DFT results

DFT-PBEsol gives orthorhombic Rb4Li2BiSb (Amm2) (uniaxially strained by -1.5% along [001]) a wavenumber of the lowest-lying optical phonon at the Brillouin zone centre (negative if imaginary) of 41.98 1/cm.